Simulation summary

AlRuAs [P4/nmm] by HSE06 (remark: without LO-TO splitting) => top zone-centre optical mode 407 cm-1
YAl3Si2O10 [No. 34] by r2SCAN (remark: without LO-TO splitting) => top zone-centre optical mode 1037 cm-1
Rb2SnZn2Te4 [No. 12] by HSE06 (remark: without LO-TO splitting) => top zone-centre optical mode 195 cm-1
TiNbWAl [No. 99] by PBEsol (remark: without LO-TO splitting) => top zone-centre optical mode 310 cm-1
PtPb2 [Fm-3m] by MACE-MPA-0 (machine-learned potential) (remark: without LO-TO splitting) => top zone-centre optical mode 88 cm-1
Ga3AlP2As2 [R3m] by PBEsol (remark: without LO-TO splitting) => top zone-centre optical mode 433 cm-1
Ag3Hg2In3Te8 [P-4] by PBEsol (remark: without LO-TO splitting) => top zone-centre optical mode 166 cm-1
Ag2ZnPbTe4 [No. 82] by SevenNet-0 (machine-learned potential) (remark: without LO-TO splitting) => top zone-centre optical mode 153 cm-1
ordered Ga0.4Al0.6P [No. 119] by PET-MAD-S 1.6 (machine-learned potential) (remark: without LO-TO splitting) => top zone-centre optical mode 482 cm-1
germanium carbide (GeC) [No. 44] by PBEsol (remark: without LO-TO splitting) => top zone-centre optical mode 962 cm-1
lead hexafluorozirconate (PbZrF6) [No. 225] by LDA (remark: without LO-TO splitting) => top zone-centre optical mode 631 cm-1
Si4C3Ge [No. 25], under an applied pressure of 6 GPa by r2SCAN (remark: without LO-TO splitting) => top zone-centre optical mode 834 cm-1
Cu2HgBrCl2I [P1], -0.8% biaxial strain in the (001) plane by PBEsol (remark: without LO-TO splitting) => top zone-centre optical mode 245 cm-1
Ca2IrH5 [No. 107] by r2SCAN (remark: without LO-TO splitting) => top zone-centre optical mode 2037 cm-1
magnesium nitride chloride (Mg2NCl) [No. 166] by r2SCAN (remark: without LO-TO splitting) => top zone-centre optical mode 485 cm-1
NaInSnF6 [P312], +1% biaxial strain in the (0001) plane, other dimensions held by HSE06 (remark: without LO-TO splitting) => top zone-centre optical mode 554 cm-1
ZrTiNbN3 [No. 149] by PET-OMat-S (machine-learned potential) (remark: without LO-TO splitting) => top zone-centre optical mode 519 cm-1
AgHg2InSe4 [No. 121] by SevenNet-l3i5 (machine-learned potential) (remark: without LO-TO splitting) => top zone-centre optical mode 188 cm-1
Pb2TeBr2 [No. 166] by LDA (remark: without LO-TO splitting) => top zone-centre optical mode 134 cm-1
GaInAsSb [No. 156] by r2SCAN (remark: without LO-TO splitting) => top zone-centre optical mode 254 cm-1
L12 Pt3Ge [No. 221] by PET-OMat-S (machine-learned potential) (remark: without LO-TO splitting) => top zone-centre optical mode 172 cm-1
Nb4B2SnS [P-6m2] by PBEsol (remark: without LO-TO splitting) => top zone-centre optical mode 662 cm-1
ZrSnSe4 [No. 12], fixed ZrTiSe4 cell by rVV10 (remark: without LO-TO splitting) => top zone-centre optical mode 246 cm-1
4H-germanium by optPBE-vdW (remark: without LO-TO splitting) => top zone-centre optical mode 272 cm-1; vs measured: Ge (diamond, Fd-3m): highest zone-centre phonon = 300.6 cm⁻¹ (Raman)
potassium calcium bromide (KCaBr3) [No. 63], -2.25% equibiaxial strain in (001) by r2SCAN (remark: without LO-TO splitting) => top zone-centre optical mode 223 cm-1
Tl2Pb2S3 [No. 12], (001) plane strained biaxially by +2%, remaining dimensions unchanged by rVV10 (remark: without LO-TO splitting) => top zone-centre optical mode 231 cm-1
Hf3ZrCN3 [No. 25] by PET-OMAD-S (machine-learned potential) (remark: without LO-TO splitting) => top zone-centre optical mode 625 cm-1
WRu3Si4 [No. 146], under +1.5% shear between [11-20] and [1-100] by PET-MAD-S 1.6 (machine-learned potential) (remark: without LO-TO splitting) => top zone-centre optical mode 418 cm-1
Ti3V3C2N4 [No. 156] by PBEsol (remark: without LO-TO splitting) => top zone-centre optical mode 704 cm-1
rhombohedral Ca3SiO5 [R3m], -1.2% biaxial strain in the (10-10) plane by r2SCAN (remark: without LO-TO splitting) => top zone-centre optical mode 987 cm-1
HgNi [No. 221], (001) plane strained biaxially by -2.25%, remaining dimensions unchanged by HSE06 (remark: without LO-TO splitting) => top zone-centre optical mode 203 cm-1
HgZn3SeTe3 [No. 25] by Stillinger-Weber (force field) (remark: without LO-TO splitting) => top zone-centre optical mode 305 cm-1